First-principles data

Compound; Symmetry; Case; Theory; a-axis phonon thermal conductivity κph [W/m·K]; LTC along the b-axis [W/m·K]; Lattice thermal conductivity κl in the c direction [W/m·K]
tetragonal MgAs2; No. 98; T = 300 K; r²SCAN; 6.3; 6.3; 9.2